Q: What does harmonic transition-state theory on r²SCAN+rVV10//rev-vdW-DF2 give for bond scission in SiHCl3* giving SiCl3* + H* on Si-terminated tetragonal MoSi2(112) after adsorption of an additional 16.9 Si atoms nm⁻² (1.24 nm² cell) (remark: the same calculation in rev-vdW-DF2 missed its lab check on clean surfaces' barriers; the surface itself rearranges; the layer rearranges into a lower form than its reference; the layer has a lower arrangement that the search missed; counts from the reactant's rearranged layer; may be too fast, as any rise to the separated fragments isn't counted)?
A: The log10 of the rate constant of the forward reaction in s⁻¹ at 200 °C is 7.6, the log10 of the rate constant of the forward reaction in s⁻¹ at 300 °C is 8.5 and the log10 of the rate constant of the forward reaction in s⁻¹ at 400 °C is 9.1.

Q: What does DFT-PBEsol give for HfO2 (orthorhombic, Pca21, polar) with 3.12% of the anions replaced by Se (stress-free, Hf32O62Se2 cell, uniform polarization reversal with the polar and spacer layers swapping roles) (remark: the same calculation in r2SCAN+rVV10 missed its lab check; real films switch at far lower fields)?
A: The E_c,int from the path's maximum slope, forward direction is 15.8 MV/cm and the intrinsic coercive field from the maximum slope of the switching path, backward is 12.3 MV/cm.

Task: estimate the DFT (r2SCAN) result for Pmc2₁ MgZnO2 with an Al-for-Zn substitution level of 3.12% (6.6×10²⁰ cm⁻³) (ordered alloy, periodic array of neutral dopants, at the undoped r2SCAN lattice) (remark: the same calculation in HSE06 missed its lab check).
Answer: spin-orbit-induced relative change in m*_opt of the undoped host at equivalent rigid-band electron doping 0.0 %

Task: estimate the r²SCAN+rVV10 result for one Ne atom in Ga2O3 in non-crystalline form (at one cell's lowest site, centred 2.41 Å from the nearest atom of the undisturbed glass, closest contact Ne to O 2.54 Å, at rest) (remark: a learned potential made the glass).
Answer: neon partial charge from Bader analysis -0.04 e, greatest distance moved by any atom of the glass 0.13 Å and E_strain (glass) 0.05 eV

Task: estimate the DFT-PBEsol result for the band of the C-O stretch of O bonded to C and Ru (2 modes per cell) at the reacting site after the step W(CO)5* → W(CO)4* + CO* (earlier: W(CO)6 dissociates at its bond to CO) on bare Ru(0001) (1.0 nm² cell) (remark: the product may have lower forms).
Answer: avg. bond length (stretching bonds) 1.238 Å

Q: What does r²SCAN+rVV10 give for O3 adsorbed on GaN(0001), F-terminated at θ = 3/4 with respect to top Ga (coverage 0.95 per nm², intact) (remark: the gap nearly closes, so it's sensitive to the cell and method; the slab has an unscreened polarization field; a bond of the surface opens)?
A: The surface deformation energy is 1.19 eV, the energy cost of distorting the adsorbate from its free geometry to its adsorbed geometry is 0.41 eV, the interaction energy of the strained adsorbate and surface in the distortion/interaction analysis is -2.87 eV, the non-local dispersion part of the adsorption energy is -0.31 eV, the change in vibrational zero-point energy (ZPE) due to adsorption is 0.05 eV and the highest harmonic wavenumber of the adsorbate is 1078 cm^-1.

Q: What does transition-state theory on r²SCAN+rVV10 give for the reaction P=O + H2 → P(H)-OH of one molecule with one P=O bond in borophosphosilicate glass (Si28B6P4O75, B:P:Si = 3:2:14) (at one 1.46 Å bond picked as typical, with the attacked P bonded to 4 O, and the double bond's O to 1 P) (remark: not checked against measurements; the glass is a bond-switching model; no tunnelling or back reaction)?
A: The log₁₀(k_0/s⁻¹) at 900 °C, with the zero-point term absorbed into the prefactor k_0 is 10.6.

Q: What does PBEsol on HSE06 geometries give for K on Zn's site in wurtzite ZnO in P63mc (charge 0, spin 1/2, about Cs symmetry, nucleus: K with 5 O at 2.39 to 3.16 Å, part of the defect, 2.39 Å from the atom with the most spin) (remark: another electronic state than HSE06's; the isotropic part lacks core polarization)?
A: The isotropic hyperfine constant a_iso of potassium-39 is -0.81 MHz and the anisotropic ³⁹K hyperfine constant b (A∥ = a + 2b) is 1.70 MHz.

Task: estimate the rev-vdW-DF2 result for the reaction AlHBr* → AlBr* + H* on Al-terminated D023-ZrAl3(110) (remark: this method missed its lab check).
Answer: activation energy from the adsorbed reactant 0.27 eV

Task: estimate the HSE06 on r²SCAN+rVV10 geometries result for GaN in the flat-layer P6_3/mmc-type hexagonal structure (planarity imposed), 8.33% of cation sites occupied by In (clamped to the wurtzite phase's (0001) plane at -2% biaxial strain, one quasi-random Ga44In4N48 cell) (remark: not checked against measurements).
Answer: valence band offset (this phase's VBM minus the wurtzite film's, aligned on the anions) -0.29 eV and bottom of the conduction band relative to that in the wurtzite film after aligning at the anion sites -0.30 eV

Q: What does harmonic transition-state theory on RPBE//rev-vdW-DF2 give for the reaction cyclo[C(CH3)(SiCl3)CHCHCHCH]* → cyclo[C(CH3)(SiCl2)CHCHCHCH]* + Cl* on Si-terminated HfSi(210) (axes b < c < a)?
A: The log10 of the backward rate constant in site⁻¹ s⁻¹ at 300 °C and unit coverages is -10.2 and the log10 of the probability of reaction per surface impingement from the gas at 300 °C is -18.7.

Q: What does r²SCAN+rVV10//rev-vdW-DF2 give for the NbBr5* → NbBr4* + Br* elementary reaction on Si-terminated NbSi2 ((10-12) facet) with an Br precoverage of 6.5 per nm² (1.53 nm² cell) (remark: the same calculation in rev-vdW-DF2 missed its lab check on clean surfaces' barriers; the surface itself rearranges; the barrier may be far too high, as the top wasn't joined to the reactant; no saddle, as the path falls straight to the products)?
A: The barrier along the proposed path, relative to the adsorbed reactant is 0.46 eV.

Task: estimate the B3LYP-D4/C-PCM result for TS1, in water, for the OH⁻ anion, accompanied by N(CH3)4⁺, cleaving the Ge-Si bond of GeH3-SiH3 (SiGe cluster model) (3 further explicit waters, etchant at 1 mol/L, its parts already together, direct path with no adduct; at this point: Ge-O forms and Ge-Si breaks).
Answer: germanium–silicon separation along the bond to the leaving group 3.087 Å, imag. freq. (abs. value) 58 cm^-1, d(Ge–O) of the forming bond 1.912 Å and ∠(forming bond, bond to LG) 171 °

Task: estimate the PBEsol on HSE06 geometries result for Ga on Mg's site next to Ti on Mg's site in MgO in Fm-3m (charge 0, spin 1/2, about C2v symmetry) (remark: this charge is never the stable one).
Answer: net spin magnetization summed over all Ga sites -0.02 electrons, net spin magnetization summed over all Mg sites 0.03 electrons, net spin magnetization summed over all O sites 0.09 electrons and net spin magnetization summed over all Ti sites 0.89 electrons

Q: What does DFT (r2SCAN) give for an O atom (bonded to 1 In, 1 Ga and 1 Zn; 3.53 Å from the defect) at an O vacancy holding one H (charge -1; as H on metal; the missing O was bonded to 2 Ga and 1 Zn; nearest metals Ga at 1.5 Å, Ga at 1.7 Å, Zn at 2.3 Å, Ga at 3.2 Å and Ga at 3.3 Å) in amorphous In-Ga-Zn oxide (In:Ga:Zn = 1:3:2) (remark: such values missed their lab check; a learned potential made the glass; metals trap two of the electrons, and in HSE06 such forms are almost never as stable as charge +1)?
A: The oxygen-17 quadrupolar coupling C_Q is 4.95 MHz and the η_Q is 0.78.

Task: estimate the r²SCAN on HSE06 geometries result for an Os_Al center in wurtzite aluminum nitride in P6_3mc, no. 186 (charge +3, spin 1, about C3v symmetry, nucleus: N with 4 Al at 1.86 to 1.91 Å, 3.7 Å from the atom with the most spin, mean of 6 alike).
Answer: ¹⁴N quadrupole coupling constant e²qQ/h 0.12 MHz and site spin magnetisation (Voronoi-cell integration) 0.009 electrons